Relaxed structures from a DFT study of these cases:
- tricarbonyl(trimethylenemethane)ruthenium adsorbed on a full inhibitor layer of 1,3-diisopropylimidazol-2-ylidene (bound by IiPr → C9H15N2* + ½ H2; 1.7 per nm²) on bare TiN(100)
- the reaction Ru(tmm)(CO)3 → Ru(tmm)(CO)2* + CO* (Ru(tmm)(CO)3 = tricarbonyl(trimethylenemethane)ruthenium) at a full inhibitor layer of 1,3-diisopropylimidazol-2-ylidene (bound by IiPr → C9H15N2* + ½ H2; 1.7 per nm²) on bare TiN(100)
- the reaction [C9H15N2]* + Ru(tmm)(CO)3 → [C9H15N2]Ru(tmm)(CO)2* + CO (Ru(tmm)(CO)3 = tricarbonyl(trimethylenemethane)ruthenium) at a full inhibitor layer of 1,3-diisopropylimidazol-2-ylidene (bound by IiPr → C9H15N2* + ½ H2; 1.7 per nm²) on bare TiN(100)
- tricarbonyl(trimethylenemethane)ruthenium adsorbed on a full inhibitor layer of 1,3-diisopropylimidazol-2-ylidene (bound by IiPr → C9H15N2* + ½ H2; 1.7 per nm²), less one molecule per cell, on bare TiN(100)
- the reaction [C9H15N2]* + Ru(tmm)(CO)3 → [C9H15N2]Ru(tmm)(CO)2* + CO (Ru(tmm)(CO)3 = tricarbonyl(trimethylenemethane)ruthenium) at a full inhibitor layer of 1,3-diisopropylimidazol-2-ylidene (bound by IiPr → C9H15N2* + ½ H2; 1.7 per nm²), less one molecule per cell, on bare TiN(100)

They can include metastable forms and reference structures, such as a clean host or a free molecule. Learned potentials proposed many of the starting structures, and made any amorphous part.

A slab (C34H51N86O3RuTi80), relaxed in r2SCAN+rVV10 with the first 80 atoms held:
255
Lattice="13.3585 0 0 0 13.3585 0 0 0 27.5" pbc="T T F"
N 0 0 6
N 6.679 0 6
Ti 4.676 0.668 6
Ti 11.355 0.668 6
N 2.672 1.336 6
N 9.351 1.336 6
Ti 0.668 2.004 6
Ti 7.347 2.004 6
N 5.343 2.672 6
N 12.023 2.672 6
Ti 3.34 3.34 6
Ti 10.019 3.34 6
N 1.336 4.008 6
N 8.015 4.008 6
Ti 6.011 4.676 6
Ti 12.691 4.676 6
N 4.008 5.343 6
N 10.687 5.343 6
Ti 2.004 6.011 6
Ti 8.683 6.011 6
N 0 6.679 6
N 6.679 6.679 6
Ti 4.676 7.347 6
Ti 11.355 7.347 6
N 2.672 8.015 6
N 9.351 8.015 6
Ti 0.668 8.683 6
Ti 7.347 8.683 6
N 5.343 9.351 6
N 12.023 9.351 6
Ti 3.34 10.019 6
Ti 10.019 10.019 6
N 1.336 10.687 6
N 8.015 10.687 6
Ti 6.011 11.355 6
Ti 12.691 11.355 6
N 4.008 12.023 6
N 10.687 12.023 6
Ti 2.004 12.691 6
Ti 8.683 12.691 6
Ti 0 0 8.112
Ti 6.679 0 8.112
N 4.676 0.668 8.112
N 11.355 0.668 8.112
Ti 2.672 1.336 8.112
Ti 9.351 1.336 8.112
N 0.668 2.004 8.112
N 7.347 2.004 8.112
Ti 5.343 2.672 8.112
Ti 12.023 2.672 8.112
N 3.34 3.34 8.112
N 10.019 3.34 8.112
Ti 1.336 4.008 8.112
Ti 8.015 4.008 8.112
N 6.011 4.676 8.112
N 12.691 4.676 8.112
Ti 4.008 5.343 8.112
Ti 10.687 5.343 8.112
N 2.004 6.011 8.112
N 8.683 6.011 8.112
Ti 0 6.679 8.112
Ti 6.679 6.679 8.112
N 4.676 7.347 8.112
N 11.355 7.347 8.112
Ti 2.672 8.015 8.112
Ti 9.351 8.015 8.112
N 0.668 8.683 8.112
N 7.347 8.683 8.112
Ti 5.343 9.351 8.112
Ti 12.023 9.351 8.112
N 3.34 10.019 8.112
N 10.019 10.019 8.112
Ti 1.336 10.687 8.112
Ti 8.015 10.687 8.112
N 6.011 11.355 8.112
N 12.691 11.355 8.112
Ti 4.008 12.023 8.112
Ti 10.687 12.023 8.112
N 2.004 12.691 8.112
N 8.683 12.691 8.112
N 0.005 -0.001 10.244
Ti 4.679 0.671 10.248
Ti 11.361 0.671 10.237
N 2.666 1.337 10.242
N 9.348 1.335 10.245
Ti 0.639 2.022 10.231
N 5.345 2.666 10.212
Ti 3.372 3.323 10.237
Ti 10.057 3.341 10.23
N 1.335 4.011 10.242
N 8.02 4.004 10.239
Ti 5.999 4.653 10.246
Ti 12.65 4.666 10.232
N 4.007 5.349 10.243
N 10.684 5.346 10.241
Ti 2.002 6.012 10.224
Ti 8.708 5.995 10.218
N -0.001 6.678 10.238
N 6.684 6.678 10.233
Ti 4.679 7.377 10.229
Ti 11.361 7.352 10.236
N 2.665 8.022 10.237
N 9.348 8.018 10.24
Ti 0.646 8.702 10.227
Ti 7.327 8.703 10.235
N 12.024 9.349 10.246
N 5.346 9.353 10.244
Ti 3.374 10.023 10.238
Ti 10.056 10.026 10.229
N 1.334 10.693 10.238
N 8.015 10.687 10.245
Ti 5.976 11.343 10.241
Ti 12.648 11.35 10.236
N 4.007 12.025 10.247
N 10.685 12.027 10.246
Ti 2.03 12.684 10.226
Ti 8.712 12.67 10.23
Ti 7.32 2.02 10.251
N 12.024 2.668 10.255
N 6.687 13.353 10.251
Ti 6.683 0 12.236
Ti 13.344 0.008 12.227
Ti 2.669 1.333 12.227
Ti 9.366 1.324 12.23
Ti 1.344 4.016 12.228
Ti 8.016 4.007 12.241
Ti 4.003 5.352 12.232
Ti 6.677 6.682 12.214
Ti 13.349 6.678 12.223
Ti 2.663 8.014 12.23
Ti 9.361 8.008 12.223
Ti 1.336 10.704 12.22
Ti 8.014 10.682 12.243
Ti 5.349 2.681 12.348
N 10.015 3.32 12.31
N 8.672 6.021 12.335
N 0.672 8.687 12.345
N 3.313 10.014 12.345
N 10.012 10 12.318
N 4.668 0.651 12.356
N 11.36 0.665 12.377
N 0.677 2.009 12.378
N 7.387 1.988 12.368
Ti 12.044 2.709 12.436
N 3.314 3.35 12.368
N 6.02 4.716 12.367
N 12.698 4.701 12.352
Ti 10.663 5.324 12.405
N 2 6.016 12.398
N 4.67 7.341 12.365
N 11.353 7.342 12.37
N 7.362 8.679 12.385
Ti 5.344 9.351 12.405
Ti 12.036 9.362 12.406
N 6.027 11.366 12.367
N 12.704 11.378 12.351
Ti 4.023 12.008 12.414
Ti 10.679 11.995 12.429
N 1.995 12.699 12.353
N 8.68 12.691 12.368
C 5.697 2.763 14.427
H 6.599 7.378 14.542
H 2.068 8.953 14.493
H 8.979 3.306 14.605
H 8.138 4.892 14.554
C 10.311 5.036 14.633
H 13.349 7.495 14.621
H 1.962 2.851 14.705
C 12.068 3.184 14.718
C 5.145 9.507 14.659
C 12.153 9.753 14.655
H 9.162 9.965 14.714
H 8.339 11.553 14.724
C 10.508 11.689 14.69
C 4.008 11.804 14.738
H 0.257 1.066 14.824
H 4.346 6.331 14.815
H 9.493 7.007 14.775
H 2.151 12.891 14.839
H 9.724 0.311 14.903
H 4.575 0.531 14.878
C 8.993 4.339 14.97
H 1.934 11.152 14.965
H 5.943 12.76 15.049
H 11.225 6.975 15.07
H 2.387 7.303 15.092
C 9.207 10.99 15.095
H 11.456 0.242 15.178
C 10.298 6.431 15.247
C 4.879 12.915 15.25
N 11.363 4.214 15.283
C 1.885 8.249 15.308
N 4.52 10.532 15.305
N 11.608 10.854 15.253
C 2.589 11.984 15.25
C 10.522 13.063 15.346
H 5.602 5.247 15.45
O 6.098 2.881 15.497
C 6.116 7.337 15.526
C 0.4 7.993 15.506
C 1.844 2.282 15.631
C 5.105 6.204 15.591
N 12.984 9.234 15.614
H 2.626 1.519 15.671
C 0.463 1.647 15.729
N 5.455 8.635 15.664
N 12.796 2.691 15.768
H 8.81 4.279 16.055
H 2.338 8.671 16.208
H 9.097 10.938 16.191
H 10.075 6.458 16.326
H 2.548 12.061 16.349
H 7.744 6.259 16.41
H 4.779 12.952 16.404
H 10.31 13.046 16.428
H 2.011 2.957 16.473
H 0.576 6.113 16.529
C 12.094 11.005 16.535
H 7.728 0.434 16.568
C 11.624 4.314 16.633
H 4.607 6.186 16.564
C 7.198 7.183 16.584
H 7.901 8.017 16.555
C 0.179 7.109 16.725
C 4.441 10.288 16.663
C 12.969 9.997 16.761
H 0.855 13.173 16.798
C 12.54 3.373 16.938
C 5.026 9.095 16.891
C 0.349 0.761 16.966
H 12.479 7.016 16.961
H 12.663 0.557 17.201
H 11.778 11.796 17.188
H 11.141 5.033 17.267
H 4.009 10.982 17.359
C 7.433 0.873 17.515
H 7.043 11.569 17.479
H 6.767 7.121 17.585
H 0.697 7.51 17.6
H 0.211 9.77 17.625
H 7.701 1.912 17.663
H 0.816 1.231 17.834
H 5.174 8.553 17.807
C 4.603 2.138 17.944
H 13.025 3.14 17.868
O 4.226 3.228 17.967
Ru 5.299 0.394 18.063
C 6.764 12.072 18.398
C 7.253 0.029 18.647
C 3.792 13.041 18.928
H 6.526 11.434 19.24
O 2.898 12.602 19.514
C 6.608 0.683 19.763
H 6.848 1.721 19.963
H 6.346 0.089 20.629

A slab (C25H36N84O3RuTi80), relaxed in r2SCAN+rVV10 with the first 80 atoms held:
229
Lattice="13.3585 0 0 0 13.3585 0 0 0 27.5" pbc="T T F"
N 0 0 6
N 6.679 0 6
Ti 4.676 0.668 6
Ti 11.355 0.668 6
N 2.672 1.336 6
N 9.351 1.336 6
Ti 0.668 2.004 6
Ti 7.347 2.004 6
N 5.343 2.672 6
N 12.023 2.672 6
Ti 3.34 3.34 6
Ti 10.019 3.34 6
N 1.336 4.008 6
N 8.015 4.008 6
Ti 6.011 4.676 6
Ti 12.691 4.676 6
N 4.008 5.343 6
N 10.687 5.343 6
Ti 2.004 6.011 6
Ti 8.683 6.011 6
N 0 6.679 6
N 6.679 6.679 6
Ti 4.676 7.347 6
Ti 11.355 7.347 6
N 2.672 8.015 6
N 9.351 8.015 6
Ti 0.668 8.683 6
Ti 7.347 8.683 6
N 5.343 9.351 6
N 12.023 9.351 6
Ti 3.34 10.019 6
Ti 10.019 10.019 6
N 1.336 10.687 6
N 8.015 10.687 6
Ti 6.011 11.355 6
Ti 12.691 11.355 6
N 4.008 12.023 6
N 10.687 12.023 6
Ti 2.004 12.691 6
Ti 8.683 12.691 6
Ti 0 0 8.112
Ti 6.679 0 8.112
N 4.676 0.668 8.112
N 11.355 0.668 8.112
Ti 2.672 1.336 8.112
Ti 9.351 1.336 8.112
N 0.668 2.004 8.112
N 7.347 2.004 8.112
Ti 5.343 2.672 8.112
Ti 12.023 2.672 8.112
N 3.34 3.34 8.112
N 10.019 3.34 8.112
Ti 1.336 4.008 8.112
Ti 8.015 4.008 8.112
N 6.011 4.676 8.112
N 12.691 4.676 8.112
Ti 4.008 5.343 8.112
Ti 10.687 5.343 8.112
N 2.004 6.011 8.112
N 8.683 6.011 8.112
Ti 0 6.679 8.112
Ti 6.679 6.679 8.112
N 4.676 7.347 8.112
N 11.355 7.347 8.112
Ti 2.672 8.015 8.112
Ti 9.351 8.015 8.112
N 0.668 8.683 8.112
N 7.347 8.683 8.112
Ti 5.343 9.351 8.112
Ti 12.023 9.351 8.112
N 3.34 10.019 8.112
N 10.019 10.019 8.112
Ti 1.336 10.687 8.112
Ti 8.015 10.687 8.112
N 6.011 11.355 8.112
N 12.691 11.355 8.112
Ti 4.008 12.023 8.112
Ti 10.687 12.023 8.112
N 2.004 12.691 8.112
N 8.683 12.691 8.112
Ti 4.676 0.641 10.235
Ti 11.345 0.639 10.226
N 2.673 1.331 10.242
N 9.349 1.333 10.241
Ti 0.667 2.006 10.219
Ti 7.345 2.005 10.235
N 5.343 2.666 10.242
N 12.018 2.666 10.239
Ti 3.341 3.335 10.22
Ti 10.01 3.339 10.225
N 1.337 4.006 10.238
N 8.015 4.007 10.238
Ti 6.021 4.677 10.229
Ti 12.692 4.679 10.218
N 4.012 5.347 10.241
N 10.689 5.35 10.234
Ti 2.004 6.006 10.216
Ti 8.682 6.007 10.223
N 0.002 6.683 10.226
N 6.682 6.684 10.235
Ti 4.687 7.37 10.231
Ti 11.365 7.372 10.228
N 2.669 8.019 10.239
N 9.349 8.025 10.243
Ti 0.645 8.697 10.237
Ti 7.324 8.696 10.232
N 5.346 9.354 10.247
N 12.025 9.353 10.239
Ti 3.376 10.029 10.225
Ti 10.057 10.038 10.239
N 1.335 10.686 10.239
N 8.015 10.688 10.247
Ti 12.659 11.343 10.235
Ti 5.977 11.351 10.244
N 4.002 12.021 10.249
N 10.685 12.023 10.249
Ti 2.021 12.679 10.231
Ti 8.694 12.683 10.235
N 0.003 13.353 10.238
N 6.682 13.354 10.246
Ti 13.355 0.009 12.23
Ti 2.673 1.339 12.235
Ti 9.35 1.333 12.228
Ti 5.345 2.68 12.229
Ti 12.024 2.68 12.224
Ti 1.338 4.004 12.231
Ti 4.005 5.342 12.231
Ti 10.69 5.344 12.221
Ti 0.005 6.673 12.215
Ti 6.677 6.678 12.224
Ti 2.674 8.001 12.22
Ti 9.354 8.013 12.227
Ti 1.335 10.678 12.235
Ti 8.02 10.691 12.232
Ti 8.026 4.022 12.264
N 3.326 9.999 12.3
N 6.017 11.37 12.35
N 12.709 11.366 12.336
Ti 6.665 13.349 12.274
N 4.667 0.676 12.387
N 11.354 0.679 12.36
N 0.666 2.006 12.394
N 7.351 2.009 12.384
N 3.341 3.339 12.386
N 10.03 3.339 12.381
N 6.007 4.679 12.391
N 12.691 4.676 12.387
N 2.005 6.006 12.392
N 8.689 6.025 12.377
N 4.671 7.336 12.392
N 11.351 7.337 12.367
N 0.685 8.675 12.378
N 7.356 8.687 12.367
Ti 5.331 9.366 12.406
Ti 12.025 9.356 12.389
N 9.999 10.018 12.368
Ti 3.976 12.013 12.42
Ti 10.705 12.006 12.441
N 1.989 12.697 12.356
N 8.685 12.689 12.363
H 13.119 7.401 14.347
H 6.68 7.697 14.491
O 6.734 0.047 14.638
C 11.883 9.552 14.632
H 2.503 9.826 14.624
H 1.518 11.323 14.586
O 8.144 4.185 14.695
C 5.351 9.803 14.662
C 3.667 11.675 14.674
C 10.964 11.938 14.731
H 13.043 12.614 14.734
H 11.836 0.557 14.865
H 2.602 0.134 14.955
H 10.982 6.331 15.017
H 8.789 8.922 14.992
C 2.42 10.848 15
H 9.373 13.355 14.988
H 4.326 0.337 15.226
H 8.837 11.693 15.193
C 12.074 12.895 15.17
N 11.335 10.604 15.299
N 4.804 10.908 15.251
C 6.679 0.891 15.421
C 7.554 3.52 15.434
H 12.345 5.261 15.389
C 12.838 7.359 15.402
C 9.665 12.383 15.391
C 3.492 13.013 15.375
H 8.872 7.215 15.477
C 6.885 8.02 15.514
C 11.87 6.211 15.642
N 12.191 8.654 15.616
N 6.19 9.302 15.617
C 8.388 8.173 15.682
O 3.793 3.364 15.901
H 1.286 6.326 15.926
H 1.413 8.091 16.032
C 4.846 2.983 16.133
H 2.24 10.788 16.087
C 0.759 7.237 16.216
H 6.745 6.034 16.343
H 5.207 6.911 16.304
H 12.219 12.898 16.264
C 6.28 7.011 16.482
C 5.311 11.089 16.52
H 9.742 12.511 16.485
H 3.299 12.929 16.46
Ru 6.609 2.38 16.601
H 11.556 6.177 16.689
H 8.658 8.476 16.696
C 11.305 10.353 16.659
C 6.191 10.083 16.752
C 11.836 9.126 16.86
H 5.014 11.908 17.148
H 0.551 7.181 17.287
H 10.923 11.062 17.372
H 6.434 7.317 17.52
H 6.808 9.869 17.608
H 11.988 8.563 17.765
H 8.582 0.773 17.872
C 8.329 1.824 17.925
H 9.159 2.518 17.872
H 6.265 0.239 18.481
C 6.049 1.3 18.515
C 6.796 3.599 18.5
H 7.59 4.333 18.461
C 7.139 2.217 18.615
H 5.082 1.584 18.912
H 5.847 3.939 18.896

A slab (C25H36N84O3RuTi80), relaxed in r2SCAN+rVV10 with the first 80 atoms held:
229
Lattice="13.3585 0 0 0 13.3585 0 0 0 27.5" pbc="T T F"
N 0 0 6
N 6.679 0 6
Ti 4.676 0.668 6
Ti 11.355 0.668 6
N 2.672 1.336 6
N 9.351 1.336 6
Ti 0.668 2.004 6
Ti 7.347 2.004 6
N 5.343 2.672 6
N 12.023 2.672 6
Ti 3.34 3.34 6
Ti 10.019 3.34 6
N 1.336 4.008 6
N 8.015 4.008 6
Ti 6.011 4.676 6
Ti 12.691 4.676 6
N 4.008 5.343 6
N 10.687 5.343 6
Ti 2.004 6.011 6
Ti 8.683 6.011 6
N 0 6.679 6
N 6.679 6.679 6
Ti 4.676 7.347 6
Ti 11.355 7.347 6
N 2.672 8.015 6
N 9.351 8.015 6
Ti 0.668 8.683 6
Ti 7.347 8.683 6
N 5.343 9.351 6
N 12.023 9.351 6
Ti 3.34 10.019 6
Ti 10.019 10.019 6
N 1.336 10.687 6
N 8.015 10.687 6
Ti 6.011 11.355 6
Ti 12.691 11.355 6
N 4.008 12.023 6
N 10.687 12.023 6
Ti 2.004 12.691 6
Ti 8.683 12.691 6
Ti 0 0 8.112
Ti 6.679 0 8.112
N 4.676 0.668 8.112
N 11.355 0.668 8.112
Ti 2.672 1.336 8.112
Ti 9.351 1.336 8.112
N 0.668 2.004 8.112
N 7.347 2.004 8.112
Ti 5.343 2.672 8.112
Ti 12.023 2.672 8.112
N 3.34 3.34 8.112
N 10.019 3.34 8.112
Ti 1.336 4.008 8.112
Ti 8.015 4.008 8.112
N 6.011 4.676 8.112
N 12.691 4.676 8.112
Ti 4.008 5.343 8.112
Ti 10.687 5.343 8.112
N 2.004 6.011 8.112
N 8.683 6.011 8.112
Ti 0 6.679 8.112
Ti 6.679 6.679 8.112
N 4.676 7.347 8.112
N 11.355 7.347 8.112
Ti 2.672 8.015 8.112
Ti 9.351 8.015 8.112
N 0.668 8.683 8.112
N 7.347 8.683 8.112
Ti 5.343 9.351 8.112
Ti 12.023 9.351 8.112
N 3.34 10.019 8.112
N 10.019 10.019 8.112
Ti 1.336 10.687 8.112
Ti 8.015 10.687 8.112
N 6.011 11.355 8.112
N 12.691 11.355 8.112
Ti 4.008 12.023 8.112
Ti 10.687 12.023 8.112
N 2.004 12.691 8.112
N 8.683 12.691 8.112
Ti 4.672 0.638 10.221
Ti 11.357 0.646 10.233
N 2.669 1.333 10.241
N 9.354 1.335 10.244
Ti 0.663 2.021 10.217
Ti 7.349 2.006 10.219
N 5.335 2.668 10.241
N 12.02 2.665 10.246
Ti 3.315 3.347 10.228
Ti 10.031 3.345 10.23
N 1.337 4.009 10.248
N 8.017 4.006 10.24
Ti 6.007 4.682 10.222
Ti 12.701 4.67 10.227
N 4.005 5.349 10.245
Ti 1.996 5.986 10.232
Ti 8.691 6.003 10.228
N 0.001 6.681 10.243
N 6.681 6.681 10.231
Ti 4.679 7.369 10.233
Ti 11.36 7.356 10.243
N 2.666 8.02 10.248
N 9.348 8.017 10.244
Ti 0.646 8.699 10.228
Ti 7.323 8.693 10.239
N 5.345 9.351 10.241
N 12.025 9.35 10.247
Ti 3.379 10.039 10.237
Ti 10.056 10.027 10.225
N 1.335 10.689 10.245
N 8.014 10.684 10.241
Ti 5.979 11.343 10.234
Ti 12.656 11.354 10.236
N 4.005 12.024 10.247
N 10.68 12.022 10.244
Ti 2.011 12.682 10.232
Ti 8.698 12.678 10.228
N 0.003 13.356 10.245
N 6.683 13.353 10.237
N 10.693 5.347 10.255
Ti 6.675 0.009 12.231
Ti 2.675 1.334 12.224
Ti 9.351 1.339 12.236
Ti 5.347 2.681 12.224
Ti 8.018 4.005 12.233
Ti 3.993 5.338 12.247
Ti 0 6.682 12.231
Ti 6.677 6.674 12.224
Ti 2.677 8.016 12.234
Ti 9.355 7.997 12.229
Ti 1.339 10.697 12.23
Ti 8.016 10.679 12.238
N 0.683 1.997 12.294
Ti 12.027 2.671 12.267
N 12.69 4.681 12.326
Ti 10.686 5.334 12.3
N 0.674 8.691 12.348
N 10.007 10.001 12.3
N 6.029 11.367 12.333
N 12.696 11.375 12.335
Ti 13.343 13.352 12.289
N 4.674 0.68 12.35
N 11.34 0.668 12.359
N 7.343 2.006 12.392
N 3.355 3.332 12.362
N 10.014 3.33 12.369
Ti 1.301 3.993 12.42
N 6.008 4.674 12.382
N 2.004 6.03 12.364
N 8.677 6.007 12.394
N 4.669 7.338 12.37
N 11.354 7.344 12.392
N 7.364 8.678 12.374
Ti 5.345 9.358 12.397
Ti 12.008 9.369 12.412
N 3.32 10.021 12.364
Ti 4.023 12.008 12.449
Ti 10.657 12.026 12.423
N 2.006 12.692 12.356
N 8.668 12.696 12.352
H 6.499 7.429 14.349
O 13.339 0.312 14.522
H 0.066 7.785 14.492
C 5.238 9.574 14.63
H 9.261 9.838 14.638
C 12.088 9.878 14.64
H 8.234 11.308 14.608
C 1.482 4.104 14.658
O 11.012 4.963 14.723
C 10.375 11.719 14.663
C 4.278 11.951 14.721
H 6.337 12.698 14.712
C 13.205 1.449 14.818
H 2.233 9.02 14.755
H 9.29 0.174 14.943
H 5.086 0.6 14.86
C 9.156 10.858 15.01
H 2.629 13.317 14.982
C 11.833 4.201 15.075
H 4.387 6.336 15.105
N 11.549 10.996 15.211
H 2.156 11.64 15.181
C 5.359 12.945 15.155
H 11.014 0.385 15.252
O 2.369 4.639 15.254
H 2.318 7.334 15.345
N 4.696 10.632 15.294
C 6.245 7.404 15.412
C 2.961 12.356 15.378
C 10.18 13.055 15.367
H 5.774 5.302 15.47
C 0.357 8.179 15.469
C 1.868 8.317 15.512
N 13.03 9.47 15.537
N 5.591 8.699 15.618
Ru 13.196 3.067 15.722
C 5.296 6.255 15.703
H 8.087 6.411 15.895
H 8.184 8.177 15.986
H 8.996 10.801 16.099
C 7.549 7.314 16.19
H 5.515 12.948 16.245
H 0.228 6.25 16.369
C 12.161 11.273 16.413
H 9.97 12.946 16.444
H 12.096 7.19 16.494
C 13.186 7.247 16.539
H 2.217 8.678 16.483
H 3.034 12.482 16.47
C 13.097 10.314 16.622
C 4.714 10.406 16.658
H 5.005 6.242 16.756
C 5.271 9.191 16.863
H 1.385 1.041 17.045
H 2.331 2.624 16.989
H 11.895 12.122 17.015
C 1.371 2.125 17.059
H 7.371 7.262 17.266
H 0.43 10.168 17.433
H 4.345 11.122 17.37
H 1.258 4.718 17.545
H 0.123 7.575 17.539
H 12.323 1.081 17.638
C 0.303 4.209 17.603
C 12.381 2.162 17.667
C 0.3 2.787 17.74
H 5.46 8.647 17.772
H 11.513 2.683 18.05
H 12.831 4.767 18.019

A slab (C25H36N84O3RuTi80), relaxed in r2SCAN+rVV10 with the first 80 atoms held:
229
Lattice="13.3585 0 0 0 13.3585 0 0 0 27.5" pbc="T T F"
N 0 0 6
N 6.679 0 6
Ti 4.676 0.668 6
Ti 11.355 0.668 6
N 2.672 1.336 6
N 9.351 1.336 6
Ti 0.668 2.004 6
Ti 7.347 2.004 6
N 5.343 2.672 6
N 12.023 2.672 6
Ti 3.34 3.34 6
Ti 10.019 3.34 6
N 1.336 4.008 6
N 8.015 4.008 6
Ti 6.011 4.676 6
Ti 12.691 4.676 6
N 4.008 5.343 6
N 10.687 5.343 6
Ti 2.004 6.011 6
Ti 8.683 6.011 6
N 0 6.679 6
N 6.679 6.679 6
Ti 4.676 7.347 6
Ti 11.355 7.347 6
N 2.672 8.015 6
N 9.351 8.015 6
Ti 0.668 8.683 6
Ti 7.347 8.683 6
N 5.343 9.351 6
N 12.023 9.351 6
Ti 3.34 10.019 6
Ti 10.019 10.019 6
N 1.336 10.687 6
N 8.015 10.687 6
Ti 6.011 11.355 6
Ti 12.691 11.355 6
N 4.008 12.023 6
N 10.687 12.023 6
Ti 2.004 12.691 6
Ti 8.683 12.691 6
Ti 0 0 8.112
Ti 6.679 0 8.112
N 4.676 0.668 8.112
N 11.355 0.668 8.112
Ti 2.672 1.336 8.112
Ti 9.351 1.336 8.112
N 0.668 2.004 8.112
N 7.347 2.004 8.112
Ti 5.343 2.672 8.112
Ti 12.023 2.672 8.112
N 3.34 3.34 8.112
N 10.019 3.34 8.112
Ti 1.336 4.008 8.112
Ti 8.015 4.008 8.112
N 6.011 4.676 8.112
N 12.691 4.676 8.112
Ti 4.008 5.343 8.112
Ti 10.687 5.343 8.112
N 2.004 6.011 8.112
N 8.683 6.011 8.112
Ti 0 6.679 8.112
Ti 6.679 6.679 8.112
N 4.676 7.347 8.112
N 11.355 7.347 8.112
Ti 2.672 8.015 8.112
Ti 9.351 8.015 8.112
N 0.668 8.683 8.112
N 7.347 8.683 8.112
Ti 5.343 9.351 8.112
Ti 12.023 9.351 8.112
N 3.34 10.019 8.112
N 10.019 10.019 8.112
Ti 1.336 10.687 8.112
Ti 8.015 10.687 8.112
N 6.011 11.355 8.112
N 12.691 11.355 8.112
Ti 4.008 12.023 8.112
Ti 10.687 12.023 8.112
N 2.004 12.691 8.112
N 8.683 12.691 8.112
Ti 4.671 0.634 10.224
Ti 11.355 0.64 10.23
N 2.673 1.331 10.236
N 9.354 1.332 10.24
Ti 0.674 2.02 10.209
Ti 7.353 2.003 10.217
N 5.337 2.665 10.24
N 12.019 2.668 10.233
Ti 10.018 3.339 10.218
Ti 3.311 3.355 10.228
N 8.008 4.007 10.238
Ti 5.988 4.686 10.237
Ti 12.715 4.677 10.227
N 10.693 5.348 10.244
Ti 2.003 5.985 10.231
Ti 8.678 6.006 10.218
N 0.002 6.684 10.243
N 6.676 6.681 10.236
Ti 4.674 7.352 10.243
Ti 11.358 7.37 10.232
N 2.666 8.021 10.247
N 9.346 8.02 10.241
Ti 0.644 8.699 10.233
Ti 7.322 8.693 10.238
N 5.344 9.346 10.242
Ti 3.381 10.04 10.236
Ti 10.057 10.031 10.231
N 1.335 10.687 10.245
N 8.016 10.684 10.244
Ti 5.982 11.343 10.234
Ti 12.658 11.35 10.239
N 4.008 12.021 10.249
N 10.683 12.022 10.245
Ti 2.014 12.676 10.231
Ti 8.701 12.68 10.232
N 6.685 13.352 10.238
N 1.335 4.011 10.261
N 4.001 5.347 10.262
N 12.024 9.354 10.251
N 0.005 13.356 10.253
Ti 6.68 0.009 12.233
Ti 2.679 1.313 12.22
Ti 9.356 1.337 12.235
Ti 5.35 2.677 12.222
Ti 12.011 2.684 12.215
Ti 8.013 4.003 12.23
Ti 10.681 5.34 12.238
Ti 6.68 6.671 12.232
Ti 13.344 6.683 12.229
Ti 2.67 8.022 12.234
Ti 9.351 8.001 12.226
Ti 1.338 10.703 12.232
Ti 8.02 10.683 12.239
Ti 13.348 0.01 12.288
N 4.681 0.67 12.346
N 0.658 1.995 12.266
N 3.368 3.277 12.289
N 1.979 6.064 12.302
N 10.008 10.005 12.319
N 6.035 11.362 12.335
N 12.702 11.38 12.341
N 11.354 0.681 12.371
N 7.348 2.003 12.387
N 10.016 3.341 12.38
N 6.01 4.667 12.4
N 12.676 4.676 12.372
Ti 3.996 5.352 12.357
N 8.68 6.007 12.384
N 4.663 7.337 12.383
N 11.347 7.339 12.395
N 0.67 8.691 12.352
N 7.362 8.675 12.371
Ti 5.351 9.343 12.397
Ti 12.014 9.366 12.419
N 3.322 10.02 12.365
Ti 10.676 12.025 12.424
N 2.007 12.691 12.365
N 8.676 12.696 12.362
Ti 1.339 3.99 12.481
Ti 4.038 11.994 12.453
C 2.344 4.364 14.298
H 6.021 7.096 14.403
O 3.382 5.01 14.473
O 0.256 0.581 14.621
H 0.059 7.685 14.577
C 5.288 9.536 14.633
H 2.249 8.972 14.675
C 12.16 9.866 14.653
H 9.336 9.959 14.712
H 8.37 11.463 14.708
C 10.521 11.781 14.677
C 4.339 11.922 14.723
H 6.363 12.75 14.708
H 5.062 0.604 14.827
H 9.557 0.309 14.937
H 8.213 8.206 14.923
C 0.732 1.603 14.953
H 2.645 13.207 15.017
C 9.282 10.981 15.086
C 5.374 12.968 15.144
H 11.303 0.407 15.187
N 11.686 11.025 15.202
H 2.235 11.507 15.164
H 2.374 7.285 15.25
N 4.822 10.627 15.298
H 8.27 6.49 15.377
C 6.295 7.361 15.43
C 3.007 12.25 15.388
C 10.425 13.143 15.35
O 11.904 4.428 15.502
C 0.417 8.14 15.505
C 1.933 8.266 15.45
N 13.109 9.445 15.541
C 12.969 3.981 15.573
C 7.804 7.453 15.597
N 5.669 8.674 15.624
Ru 1.318 3.187 15.741
H 6.033 5.326 16.044
H 4.148 3.166 16.111
H 9.17 10.93 16.181
H 5.531 13.002 16.233
H 4.594 6.317 16.251
C 5.679 6.314 16.341
H 2.345 8.629 16.397
C 12.348 11.318 16.375
H 10.239 13.073 16.435
H 3.51 1.486 16.536
C 3.348 2.556 16.514
H 3.068 12.339 16.486
H 0.393 6.296 16.595
H 8.058 7.735 16.622
C 13.246 10.325 16.59
H 12.225 7.191 16.676
C 13.311 7.289 16.676
C 4.925 10.444 16.664
C 5.458 9.219 16.871
H 2.971 5.174 16.952
H 12.145 12.201 16.951
C 2.195 4.524 17.334
H 5.96 6.471 17.385
H 0.601 10.183 17.383
H 4.62 11.189 17.375
C 2.47 3.13 17.483
H 0.267 7.727 17.626
H 1.431 1.258 17.844
C 1.331 2.337 17.826
H 5.692 8.7 17.783
H 1.468 4.97 18.002
H 0.572 2.761 18.472
